We ran LDA on Mg/Hf co-substituted wurtzite-type AlN with cation fractions x_Mg = 12.5% and x_Hf = 12.5% and the dopants fully segregated to every second cation plane normal to [0001] (no applied stress or strain, modeled with an Al₃₆Mg₆Hf₆N₄₈ cell) and found that its static dielectric constant perpendicular to c at fixed strain is 9.12 and its c-axis static dielectric constant, strain-clamped is 10.90. When lithium- and hafnium-codoped wurtzite GaN, with 12.5% and 25% of cation sites occupied, respectively (no applied stress, one SQS realization with cell contents Ga₃₀Hf₁₂Li₆N₄₈) is calculated with r2SCAN (remark: not checked against measurements), the static dielectric constant perpendicular to c at fixed strain is 10.64 and the c-axis static dielectric constant, strain-clamped is 16.20. When La-doped wurtzite Al₀.₇₅Sc₀.₂₅N with La on 16.7% of cation sites ((0001) film, in-plane biaxial strain +1%, a single quasi-random Al₂₈Sc₁₂La₈N₄₈ configuration) is calculated with r2SCAN (remark: not checked against measurements), the static dielectric constant perpendicular to c at fixed strain is 12.95 and the c-axis static dielectric constant, strain-clamped is 16.68. When wurtzite Zn0.67Mg0.33O with Sr on 4.17% of the cation sites (stress-free, one quasi-random Zn30Mg16Sr2O48 cell) is calculated with HSE06 (remark: not checked against measurements), the static dielectric constant perpendicular to c at fixed strain is 7.17 and the c-axis static dielectric constant, strain-clamped is 8.29. We ran PBEsol on Ca-doped wurtzite ZnO with Ca on 16.7% of cation sites (no applied stress, one SQS realization with cell contents Zn₄₀Ca₈O₄₈) (remark: not checked against measurements) and found that its static dielectric constant perpendicular to c at fixed strain is 9.23 and its c-axis static dielectric constant, strain-clamped is 10.70. We ran PBEsol on magnesium- and hafnium-codoped wurtzite AlN, with 8.33% and 8.33% of cation sites occupied, respectively ((0001) film, in-plane biaxial strain +3%, a single quasi-random Al₄₀Mg₄Hf₄N₄₈ configuration) (remark: not checked against measurements) and found that its static dielectric constant perpendicular to c at fixed strain is 9.40 and its c-axis static dielectric constant, strain-clamped is 13.12. We ran LDA on Ca-doped wurtzite ZnO with Ca on 25% of cation sites ((0001) film, in-plane biaxial strain -3%, a single quasi-random Zn₃₆Ca₁₂O₄₈ configuration) (remark: not checked against measurements) and found that its static dielectric constant perpendicular to c at fixed strain is 8.48 and its c-axis static dielectric constant, strain-clamped is 9.34. We ran r2SCAN on Be-doped wurtzite ZnO with Be on 16.7% of cation sites (no applied stress, one SQS realization with cell contents Zn₄₀Be₈O₄₈) (remark: not checked against measurements) and found that its static dielectric constant perpendicular to c at fixed strain is 8.70 and its c-axis static dielectric constant, strain-clamped is 9.61. When wz-AlN with B on 25% of all cation sites, ordered into alternate cation layers along c (no applied stress or strain, modeled with an Al₃₆B₁₂N₄₈ cell) is calculated with PBEsol, the static dielectric constant perpendicular to c at fixed strain is 9.67 and the c-axis static dielectric constant, strain-clamped is 10.22. We ran PBEsol on calcium- and titanium-codoped wurtzite GaN, with 16.7% and 16.7% of cation sites occupied, respectively ((0001) film, in-plane biaxial strain 0%, a single quasi-random Ga₃₂Ca₈Ti₈N₄₈ configuration) (remark: not checked against measurements) and found that its static dielectric constant perpendicular to c at fixed strain is 12.42 and its c-axis static dielectric constant, strain-clamped is 14.77. We ran r2SCAN+rVV10 on Gd-doped wurtzite GaN with Gd on 8.33% of cation sites ((0001) film, in-plane biaxial strain +1%, a single quasi-random Ga₄₄Gd₄N₄₈ configuration) (remark: not checked against measurements) and found that its static dielectric constant perpendicular to c at fixed strain is 10.52 and its c-axis static dielectric constant, strain-clamped is 11.84. We ran PBEsol on In-doped wurtzite AlN with In on 8.33% of cation sites ((0001) film, in-plane biaxial strain -1%, a single quasi-random Al₄₄In₄N₄₈ configuration) (remark: not checked against measurements) and found that its static dielectric constant perpendicular to c at fixed strain is 8.43 and its c-axis static dielectric constant, strain-clamped is 9.91. We ran LDA on Mg-doped wurtzite ZnO with Mg on 41.7% of cation sites (no applied stress, one SQS realization with cell contents Zn₂₈Mg₂₀O₄₈) (remark: not checked against measurements) and found that its static dielectric constant perpendicular to c at fixed strain is 7.25 and its c-axis static dielectric constant, strain-clamped is 8.21. When calcium- and zirconium-codoped wurtzite AlN, with 16.7% and 16.7% of cation sites occupied, respectively ((0001) film, in-plane biaxial strain +1%, a single quasi-random Al₃₂Ca₈Zr₈N₄₈ configuration) is calculated with r2SCAN (remark: not checked against measurements), the static dielectric constant perpendicular to c at fixed strain is 10.39 and the c-axis static dielectric constant, strain-clamped is 14.03. When wurtzite AlN with Sc on 33.3% of the cation sites ((0001) film at -2% biaxial strain, one quasi-random Al32Sc16N48 cell) is calculated with r2SCAN+rVV10 (remark: not checked against measurements), the static dielectric constant perpendicular to c at fixed strain is 9.23 and the c-axis static dielectric constant, strain-clamped is 11.62. We ran r2SCAN+rVV10 on lithium- and titanium-codoped wurtzite AlN, with 4.17% and 8.33% of cation sites occupied, respectively (no applied stress, one SQS realization with cell contents Al₄₂Ti₄Li₂N₄₈) and found that its static dielectric constant perpendicular to c at fixed strain is 8.56 and its c-axis static dielectric constant, strain-clamped is 10.51. When Mg-doped wurtzite BeO with Mg on 8.33% of cation sites (no applied stress, one SQS realization with cell contents Be₄₄Mg₄O₄₈) is calculated with PBEsol (remark: not checked against measurements), the static dielectric constant perpendicular to c at fixed strain is 7.17, the c-axis static dielectric constant, strain-clamped is 8.21, the ion-clamped dielectric constant perpendicular to c is 3.12 and the ion-clamped dielectric constant parallel to c is 3.18. We ran PBEsol on Lu-doped wurtzite AlN with Lu on 33.3% of cation sites (no applied stress, one SQS realization with cell contents Al₃₂Lu₁₆N₄₈) and found that its static dielectric constant perpendicular to c at fixed strain is 9.82 and its c-axis static dielectric constant, strain-clamped is 12.89. We ran r2SCAN+rVV10 on w-AlN:(Mg,O) with Mg substituting 8.33% of cations and O substituting 8.33% of anions (no applied stress, one SQS realization with cell contents Al₄₄Mg₄N₄₄O₄) and found that its static dielectric constant perpendicular to c at fixed strain is 7.64 and its c-axis static dielectric constant, strain-clamped is 9.24. When wurtzite AlN with Dy on 16.7% of the cation sites (stress-free, one quasi-random Al40Dy8N48 cell) is calculated with HSE06, the static dielectric constant perpendicular to c at fixed strain is 9.01 and the c-axis static dielectric constant, strain-clamped is 11.20. When Ga-doped wurtzite Al₀.₆₇Sc₀.₃₃N with Ga on 8.33% of cation sites ((0001) film, in-plane biaxial strain -3%, a single quasi-random Al₂₈Sc₁₆Ga₄N₄₈ configuration) is calculated with r2SCAN (remark: not checked against measurements), the static dielectric constant perpendicular to c at fixed strain is 9.36 and the c-axis static dielectric constant, strain-clamped is 11.28. We ran r2SCAN+rVV10 on magnesium- and niobium-codoped wurtzite GaN, with 16.7% and 8.33% of cation sites occupied, respectively (no applied stress, one SQS realization with cell contents Ga₃₆Mg₈Nb₄N₄₈) (remark: not checked against measurements) and found that its static dielectric constant perpendicular to c at fixed strain is 10.43 and its c-axis static dielectric constant, strain-clamped is 11.77. We ran PBEsol on calcium- and hafnium-codoped wurtzite AlN, with 16.7% and 16.7% of cation sites occupied, respectively ((0001) film, in-plane biaxial strain +3%, a single quasi-random Al₃₂Ca₈Hf₈N₄₈ configuration) (remark: not checked against measurements) and found that its static dielectric constant perpendicular to c at fixed strain is 10.84 and its c-axis static dielectric constant, strain-clamped is 14.66. We ran r2SCAN+rVV10 on wurtzite AlN with Mg on 4.17% of the cation sites and Ti on 4.17% of the cation sites (stress-free, one quasi-random Al44Mg2Ti2N48 cell) and found that its static dielectric constant perpendicular to c at fixed strain is 8.10 and its c-axis static dielectric constant, strain-clamped is 9.79.